DFT results

CuTe (R3m) (no spin) was studied in r2SCAN meta-GGA, where its density equals 6.55 g/cm³, its cohesive energy equals 3.14 eV/atom and its states at Fermi level equals 0.54 per eV per atom. As measured, CuTe (Pmmn) has a cohesive energy of 578 kJ/mol, or 3 eV per atom (heats of formation). As measured, CuTe (orthorhombic, Pmmn) has a density of 7.09 g/cm³ (298 K). Within HSE06 hybrid DFT, Pd7 Se1 (Fm-3m) is found to have a density of 11.22 g/cm³ and an energy above competing phases of 142 meV/atom. Hg7 Mg8 Tc1 Te16 (R3m) was studied in r2SCAN+rVV10, where its density equals 5.72 g/cm³, its energy above competing phases equals 82 meV/atom and its cohesive energy equals 2.60 eV/atom. Within r2SCAN meta-GGA, N3 Ti1 V12 (P-1) is found to have a density of 6.05 g/cm³, an energy above competing phases of 105 meV/atom, a cohesive energy of 5.27 eV/atom and a states at Fermi level of 0.75 per eV per atom.